First-principles data

At the r²SCAN+rVV10 level, ScInCl6 in R3 shows an enthalpy of formation of -1.97 eV atom⁻¹.
According to r²SCAN+D4, from the optical spectrum, orthorhombic LuGeTe4 in Cmcm, #63 has a plasma frequency of the conduction electrons of 5.10 eV.
According to the Bethe-Salpeter equation (on r²SCAN's bands), hexagonal Cs2SnGe3O9 in P6_3/m, #176 (gap: G0W0) has a lowest singlet exciton binding energy from the Bethe–Salpeter equation of 0.630 eV, an energy of the first bright exciton relative to the lowest singlet exciton of 223 meV, an energy of the first non-dark singlet exciton relative to the lowest singlet of 223 meV, a total oscillator strength of the lowest bright exciton of 0.24 per nm³, a lowest bright exciton oscillator strength for optimally polarised light of 0.7 per nm³ and a ΔEST of 233.1 meV.
According to r²SCAN+D4, orthorhombic NbO2Cl in Pnma, #62 (remark: without LO-TO splitting) has a highest Γ-point phonon frequency of 737 cm^-1.
According to r²SCAN+rVV10, monoclinic Sn2TeSe3 in C2/m, #12 has a computed Eg^dir of 0.52 eV.
At the anisotropic Eliashberg theory in PBEsol level, hexagonal LaRh4Al6 in P-6m2, #187 shows a Tc (aniso. Eliashberg) of 0.3 K.
According to r²SCAN+rVV10, rhombohedral BiXeI3 in R3m, #160 has a computed Eg^dir of 1.30 eV.
According to r²SCANh, orthorhombic CaY2H4O2 in Imm2, #44 has a computed Eg^dir of 3.64 eV and a density of 3.74 g/cm^3.
At the r²SCAN+rVV10 level, rhombohedral Ca3SnS4 in R3m, #160 (remark: or more) shows a separation ΔE between the top valence band and the next lower band at the hole band edge of 3.00 eV and a minimum splitting between the top two valence bands near the VBM of 3.00 eV.
According to r²SCAN+rVV10, Lu2Pd2Pb in P4/mbm has an enthalpy of formation of -0.87 eV atom⁻¹.
At the G₀W₀@r²SCAN level, orthorhombic NaAuTe in Pnma, #62 (start: r²SCAN) shows a smallest direct energy gap from single-shot GW with r²SCAN orbitals and eigenvalues of 2.62 eV and a minimum direct gap minus fundamental gap from G0W0 on top of r2SCAN of 0.18 eV.
According to HSE, trigonal InGaTeO6 in P312, #149 has a computed Eg^dir of 3.50 eV.